DFT results

Bi3 Co1 La9 Ni2 [P-3m1] / DFT (PBEsol) / formation enthalpy: -0.45 eV atom⁻¹
Ba1 In2 Te4 [I422], (100) facet, 8.5-Å-thick slab / r2SCAN meta-GGA / E_surf: 0.19 J/m^2
Ba1 Pt2 Sb2 [C2/m], (110) facet, 9.5-Å-thick slab / DFT (PBEsol) / E_surf: 0.70 J/m^2
As1 Cu1 Sr1 [I4₁md], neutral Cu vacancy defect, calculated in a cell of 54 atoms / HSE06 hybrid DFT (remark: doubtful) / calculated widest DOS gap near the Fermi level EF: 0.641 eV / calculated occupied-unoccupied gap: 0.000 eV
Nb2Mn3Ge [P63/mmc], Bi substituting for Ge, 25% Bi / EV93 / DOS near EF (about ±0.4 eV): 0.948 states/eV per atom / spin polarisation in the vicinity of the Fermi level: 44.71 % / net magnetic moment of the simulation cell (spin only): 13.43 Bohr magnetons / maximum local spin moment: 1.451 Bohr magnetons
Ge3C [Imm2] / GFN1-xTB (tight binding) / HV (empirical estimate): 7.557 GPa / isotropic aggregate VP: 5.606 km s⁻¹ / polycrystalline transverse sound velocity: 3.088 km s⁻¹ / Debye temperature ΘD from the average sound velocity: 389.6 K
GaAlSb2 [Pmm2], neutral Al-on-Sb antisite (site 1 of 6), 24-atom cell, from the pure elements / rVV10 (remark: doubtful: it includes the strain energy of another functional's geometry) / E_f: 1.44 eV
Ni1 Ru1 Sb2 Ti2 [I-42d], (110) facet, 8.5-Å-thick slab / r2SCAN meta-GGA / ionization potential: 4.30 eV
Mg1 Pb3 Sn2 Te6 [P-1] / DFT-LDA / calculated widest DOS gap near the Fermi level EF: 0.559 eV / calculated occupied-unoccupied gap: 0.559 eV
As1 Li3 [P6₃/mmc], (0001) facet, 3.9-Å-thick slab / evGW0@r2SCAN / calculated direct band gap: 2.767 eV
Co3 Ru1 [P-6m2], (11-20) facet, 3.8-Å-thick slab / PBEsol+SOC / magnetization M: 1.32 μB per atom
Ca1 La4 N4 [I4/m], (001) facet, 5.3-Å-thick slab / DFT (PBEsol) / work function Φ: 2.34 eV
B1 Ca1 N3 Sr2 [P4/mmm] / DFT (PBEsol) / c33: 105.8 GPa / c44: 10.26 GPa / ν_VRH: 0.346
Ta5Si3 [Fmmm], Zn substituting for Si (9-fold site), 1 in 12 / r2SCAN+rVV10 (remark: doubtful) / ΔE_sub: 1.12 eV
Ag5 Pd2 [C2/m] / DFT-LDA / DOS near EF (about ±0.4 eV): 0.296 states/eV per atom
Cu1 Ge1 Ti1 [I4/mmm] / DFT-LDA / formation enthalpy: -0.52 eV atom⁻¹
zinc blende CdS [F-43m] / DFT (PBEsol) / a-axis length: 5.824 Å [experiment: a = 5.818 Å (β (cubic))]
CoPt2Ni4, (100) film, about 8 Å thick (on the ordered crystal's own axes), with Pd for the outermost Pt / HSE06 hybrid DFT / DOS near EF (about ±0.2 eV): 0.278 states/eV per atom / spin polarisation in the vicinity of the Fermi level: -18.04 % / maximum local spin moment: 2.359 Bohr magnetons
Rb1 Sc1 Te2 [P6₃/mmc] / DFT (PBEsol) / calculated energy gap: 0.74 eV
Mg1 Pt1 Zr2 [P4mm], neutral Pt-on-Mg antisite, 32-atom cell, chemical potentials of the pure elements / PET-MAD-S 1.6 (machine-learned potential) / E_f: -1.36 eV
Ca2 O7 Ta2 [Fd-3m], substitutional Si on the O site (next to 4 Ca), substituted fraction x = 1/28 / r2SCAN meta-GGA / net magnetic moment of the simulation cell (spin only): 2 Bohr magnetons
Al1 N1 Zr3 [Cmcm], substitutional Hf on the Zr site (14-fold site), doped with 8.33% hafnium / r2SCAN+SOC / DOS near EF (about ±0.4 eV): 0.542 states/eV per atom
GeSi2 [P2/m], neutral Si vacancy (next to 2 Ge and 2 Si), 48-atom cell, Ge-rich / SevenNet-0 (machine-learned potential) / E_f: 1.78 eV
Ag3 Au3 In4 Pd3 Sn2 [R3] / r2SCAN-L (remark: doubtful: it includes the strain energy of another functional's geometry) / mixing enthalpy with respect to P3m1 PdAuAgSn₂ and P3m1 PdAuAgIn₂: -15.27 meV/atom